At the r2SCAN+U level, O₈W₃ (Cmmm, orthorhombic) shows a heat of formation of -2.15 eV/atom. In experiments on O8W3 (monoclinic), the formation enthalpy is -2274 kJ/mol (298 K).